{"compound": "hydroxylated bixbyite In2O3(111) surface with a bridging OH density of 3.4 nm⁻²", "system": "reaction O-H* + HfCl4 → O-HfCl3* + HCl (first ligand exchange), 1.78 nm² surface cell", "method": "HSE06-D3(BJ)//r²SCAN+rVV10", "remark": "r2SCAN+rVV10 missed its lab check on barriers; the saddle may be that of another motion", "activation barrier (from the adsorbed state) [eV]": 1.46, "transition-state energy (relative to the separated reactants) [eV]": -1.48}
{"compound": "Si0.5Ge0.5(100), with OH on each dimer's Si and H on its Ge, on alternate sides of the row", "system": "reaction O-H* + HfCl4 → O-HfCl3* + HCl (first ligand exchange), 1.22 nm² surface cell", "method": "r²SCAN+rVV10", "remark": "this method missed its lab check on barriers; one random arrangement of the alloy", "activation barrier (from the adsorbed state) [eV]": 0.74, "transition-state energy (relative to the separated reactants) [eV]": -0.45, "reverse barrier (from the adsorbed products) [eV]": 0.38, "overall barrier (largest rise from any state to a later one, desorption included) [eV]": 0.81}
{"compound": "amorphous SiO2 with 4.1 OH/nm²", "system": "reaction O-SiH2(NEt2)* → O-SiH2(NHEt)* + CH2=CH2 (alkene elimination; following O-H* + SiH2(NEt2)2 → O-SiH2(NEt2)* + HNEt2; the grafted Si is bonded to one O of the surface), 1.45 nm² surface cell", "method": "ωB97M-V//r²SCAN+rVV10 with a CCSD(T) cluster correction", "remark": "not checked against measurements; one patch of a glass that a learned potential made", "activation barrier [eV]": 2.29, "reverse barrier (from the adsorbed products) [eV]": 1.45}
{"compound": "pristine TiN(100)", "system": "reaction Ru(tmm)(CO)3 → Ru(tmm)(CO)2* + CO* (Ru(tmm)(CO)3 = tricarbonyl(trimethylenemethane)ruthenium) at a full inhibitor layer of butyltrihydroxysilane (bound by Si(nBu)(OH)3 → SiC4H11O3* + ½ H2; 5.6 per nm²), 1.78 nm² supercell", "method": "rev-vdW-DF2//r²SCAN+rVV10", "remark": "not checked against measurements; a surface atom is drawn up, over an unknown barrier; from a constrained structure, not a true saddle; its electronic state is in doubt", "activation barrier (from the adsorbed state) [eV]": 10.32}
{"compound": "2×1-reconstructed Si(001), otherwise H-terminated", "system": "reaction B2H6(g) → BH3* + BH3(g) (dissociative adsorption; one BH3 stays on the Si atom) at the two atoms of one dimer (bare Si and bare P), 2.36 nm² surface cell", "method": "HSE06-D3(BJ)//r²SCAN+rVV10", "remark": "r2SCAN+rVV10 missed its lab check on barriers; a lower path may exist; no saddle was found", "activation barrier (from the adsorbed state) [eV]": 1.49, "overall barrier (largest rise from any state to a later one, desorption included) [eV]": 1.49}
{"compound": "β-Si3N4(0001) surface with 6.0 NH2/nm² and 6.0 NH/nm²", "system": "reaction N-Hf(C5H5)(NMe2)2* + NH3 → N-Hf(C5H5)(NH2)(NMe2)* + HNMe2 (co-reactant's ligand exchange; following N-H* + HfCp(NMe2)3 → N-Hf(C5H5)(NMe2)2* + HNMe2; the grafted Hf is bonded to one NH of the surface), 1.50 nm² surface cell", "method": "ωB97M-V//r²SCAN+rVV10", "remark": "r2SCAN+rVV10 missed its lab check on barriers", "activation barrier (from the adsorbed state) [eV]": 0.82, "transition-state energy (relative to the separated reactants) [eV]": 0.49, "reverse barrier (from the adsorbed products) [eV]": 0.47, "overall barrier (largest rise from any state to a later one, desorption included) [eV]": 0.82}
{"compound": "adsorbate-free W(110)", "system": "reaction AlMe3 → AlMe2* + Me* (dissociative adsorption), 1.13 nm² surface cell", "method": "r²SCAN+rVV10", "remark": "this method missed its lab check on barriers; no saddle was found; the barrier from the intact adsorbed state is unknown", "activation barrier (from the start of the path) [eV]": 0.00}
{"compound": "hydrogen-covered (110) surface of silicon", "system": "reaction CH3(g) + H* → CH4(g) (abstraction by a radical) at a surface Si atom, 1.25 nm² supercell", "method": "HSE06-D3(BJ)//r²SCAN+rVV10 with a CCSD(T) cluster correction", "remark": "r2SCAN+rVV10 missed its lab check on barriers", "activation barrier (from the adsorbed state) [eV]": 0.17, "transition-state energy (relative to the separated reactants) [eV]": 0.07, "reverse barrier (from the adsorbed products) [eV]": 1.39, "overall barrier (largest rise from any state to a later one, desorption included) [eV]": 0.17}